Simulation summary

Calculations on TaMnIrRh [Pmmm] with WC (remark: doubtful: it includes the strain energy of another functional's geometry) yield an alloy formation enthalpy from the P4/mmm parent compounds TaMnIr2 and TaMnRh2 of -3.232 meV atom⁻¹.